{"compound": "C migration in bulk Cu", "method": "r2SCAN+rVV10", "remark": "the same calculation in r2SCAN missed its lab check", "E_m of interstitial C [eV]": 1.18}